Calculated properties

compound & system & theory & tensile stress at 31.5% strain [GPa] & tensile stress at 33% strain [GPa] & tensile stress at 36% strain [GPa] & tensile stress at 39% strain [GPa] \\
\hline
a perfect crystal of fcc Cu & pulled normal to (551) at 0 K with the lateral lattice held and no shear, in its smallest cell, which allows no slip, tension positive & RPBE & 16.6 & 16.6 & 16.5 & 16.3 \\